Hf₂NZn (space group P6₃/mmc, hexagonal), neutral vacant N site by r2SCAN → change of the net moment by a vacancy 0.00 μB
S₃Sc₂ (space group Fddd, orthorhombic) by HSE06 → energy of formation -2.2 eV/atom; vs measured: formation enthalpy = -1171.5 kJ/mol (298 K)
(100)-oriented Co₂HgY₆ surface (space group Immm, orthorhombic) by r2SCAN → surface energy 1.1 J/m2
AlB₄CrMn₂ (space group Pmmm, orthorhombic) by r2SCAN → net moment 0.0 μB/atom
Ga₅Zr₃ (space group Cmcm, orthorhombic) by r2SCAN → bulk modulus 120 GPa
Pb₃Rh₅ (space group Pbam, orthorhombic) by r2SCAN → shear modulus 50 GPa, Young's modulus 136 GPa
(201)-oriented CrIr₄V₃ surface (space group P4/mmm, tetragonal) by r2SCAN → adsorption energy of whole H2O in r2SCAN -1.03 eV
Mo₂O₁₁V₂ (space group C2/c, monoclinic) by r2SCAN+U → bulk modulus 12 GPa
Ag2In2SeS3 (space group C2), neutral In vacancy, In-rich by r2SCAN → defect formation energy 4.4 eV
AlGa₃Sb₄ (space group P4̄3m, cubic) by r2SCAN+rVV10 → density 5.23 g/cm³, energy above competing phases 2 meV/atom, cohesive energy 3.20 eV/atom
BO₃Rh (space group R3̄c, rhombohedral) by HSE06 → complexity factor of the electrons in HSE06 3.5, electron mass in HSE06, in the lightest direction 1.50 mₑ, electron mass in HSE06, in the heaviest direction 1.80 mₑ, least vertical distance from the electrons' band to the next, near its edge, in HSE06 0.65 eV, assured complexity factor of the electrons in HSE06 3.5, assured density-of-states mass of the electrons in HSE06 3.65 mₑ
(0001)-oriented Ni₇Th₂ surface (space group R3̄m, rhombohedral) by r2SCAN → work function 3.3 eV
BCo₂ (space group I4/mcm, tetragonal) by r2SCAN+rVV10 → shear modulus 136 GPa, Young's modulus 352 GPa
(100)-oriented Cu₃TaTe₄ surface (space group P4̄3m, cubic) by the study of adsorption in HSE06+D4 (starting from r2SCAN+rVV10's structures) → adsorption energy of O by HSE06+D4 1.32 eV, adsorption energy of S by HSE06+D4 0.39 eV, adsorption energy of O less that of S by HSE06+D4 0.927 eV
In₂La₅ (space group C2/c, monoclinic) by r2SCAN → density 6.54 g/cm³, energy above competing phases 43 meV/atom, cohesive energy 3.89 eV/atom, states at Fermi level 1.04 per eV per atom
Bi4SiSe7 (space group P-3m1), interstitial P by the study of a defect (r2SCAN+rVV10, against HSE06's band edges) → defect's formation energy in mid-gap, under the growth that favours it -0.12 eV, interstitial's formation energy in mid-gap, from its element -0.28 eV
DyKO₂ (space group R3̄m, rhombohedral), start: r²SCAN by G0W0 from r2SCAN (remark: 4f levels left out) → least direct gap by G0W0 from r2SCAN 6.43 eV, excess of the least direct gap over the band gap by G0W0 from r2SCAN 0.00 eV
(310)-oriented N₅Sc₄Zr surface (space group I4/m, tetragonal) by r2SCAN → surface energy 1.4 J/m2
Ag₃Ge₅P₆ (space group I4̄3m, cubic) by r2SCAN, with the LDA for the positron → positron lifetime in the perfect crystal 203 ps
O₃₂SnSr₁₆V₇ (space group P1̄, triclinic) by r2SCAN+U → net moment 0.0 μB/atom
Dy2Fe14Al3 (space group R3m), (0001) surface by r2SCAN → surface energy 2.0 J/m2
CaTm2Te4 (space group P2/m) by r2SCAN+rVV10 → volume 33 Å³/atom
Hf₅N₆Zr (space group P3̄m1, trigonal) by r2SCAN → density 12.50 g/cm³, energy above competing phases 139 meV/atom, cohesive energy 7.32 eV/atom, states at Fermi level 0.30 per eV per atom
(010)-oriented CuGa₃Zr₂ surface (space group Cm, monoclinic) by r2SCAN+rVV10 → work function 4.5 eV